## Au₂PdSr₂ (C2/m, monoclinic)
r2SCAN results
color coordinate L*: 72
colour parameter a*: -1
colour coordinate b*: 4
C*: 4

## BiCaSc (I4/mmm, tetragonal)
r2SCAN+rVV10 results
color coordinate L*: 66
colour parameter a*: -5
colour coordinate b*: -7
C*: 8

## PtTm₂ (Pnma, orthorhombic)
r2SCAN results
color coordinate L*: 77
colour parameter a*: -3
colour coordinate b*: 5
C*: 6

## AlAu₃Ba₂Ga₄ (P-4m2, tetragonal)
r2SCAN results
color coordinate L*: 82
colour parameter a*: -1
colour coordinate b*: 11
C*: 11

## AsLuSe (Pnma, orthorhombic)
r2SCAN results
color coordinate L*: 74
colour parameter a*: -3
colour coordinate b*: 16
C*: 16

## CaSe₈Y₆ (Fm-3m, cubic)
r2SCAN+rVV10 results
color coordinate L*: 33
colour parameter a*: 24
colour coordinate b*: -11
C*: 27

## InRhZn (P-62m, hexagonal)
r2SCAN results
color coordinate L*: 81
colour parameter a*: -1
colour coordinate b*: 4
C*: 4

## NdMg12 (I4/mmm)
r2SCAN results
color coordinate L*: 91
colour parameter a*: 1
colour coordinate b*: -2
C*: 2

## B₂Ru₅Zr₃ (P4/mbm, tetragonal)
r2SCAN results
color coordinate L*: 78
colour parameter a*: -2
colour coordinate b*: -3
C*: 3

## HoNiSb2 (P4/nmm)
r2SCAN results
color coordinate L*: 72
colour parameter a*: 6
colour coordinate b*: -10
C*: 12

## Co₂₃Zr₆ (Fm-3m, cubic)
r2SCAN results
color coordinate L*: 81
colour parameter a*: -1
colour coordinate b*: 0.00
C*: 1

## Cu₄Ga₂La₃ (C2/m, monoclinic)
r2SCAN results
color coordinate L*: 79
colour parameter a*: 2
colour coordinate b*: 7
C*: 8

## Ba2PdGe (Amm2)
r2SCAN results
color coordinate L*: 71
colour parameter a*: -1
colour coordinate b*: 0.00
C*: 1

## AgAuCa₂ (Amm2, orthorhombic)
r2SCAN results
color coordinate L*: 81
colour parameter a*: 3
colour coordinate b*: 0.00
C*: 3

## InPPd₅ (P4/mmm, tetragonal)
r2SCAN results
color coordinate L*: 83
colour parameter a*: -3
colour coordinate b*: 3
C*: 4

## BaLa3Ru (C2/m)
r2SCAN results
color coordinate L*: 77
colour parameter a*: 2
colour coordinate b*: 1
C*: 2

## BiTe₄Y₅ (I4/mmm, tetragonal)
r2SCAN+rVV10 results
color coordinate L*: 52
colour parameter a*: 6
colour coordinate b*: -5
C*: 8

## Mg2Au6ZnAl (P-1)
r2SCAN results
color coordinate L*: 88
colour parameter a*: 0.00
colour coordinate b*: 5
C*: 5

## IrRuScTi (F-43m, cubic)
r2SCAN results
color coordinate L*: 77
colour parameter a*: 2
colour coordinate b*: 2
C*: 3

## Cu₄GaLa₂Si₃ (P-4m2, tetragonal)
r2SCAN results
color coordinate L*: 75
colour parameter a*: 1
colour coordinate b*: 1
C*: 1

## Ga₄InLa₂Zn₃ (P-4m2, tetragonal)
r2SCAN results
color coordinate L*: 81
colour parameter a*: 1
colour coordinate b*: -1
C*: 1

## Sc5PdGa2 (I4/mcm)
r2SCAN results
color coordinate L*: 76
colour parameter a*: 3
colour coordinate b*: 14
C*: 14

## AuFeSc₂ (P4/mmm, tetragonal)
r2SCAN results
color coordinate L*: 74
colour parameter a*: 1
colour coordinate b*: 5
C*: 5

## UFeGeN (P4/nmm)
r2SCAN results
color coordinate L*: 73
colour parameter a*: 0.00
colour coordinate b*: 0.00
C*: 0.00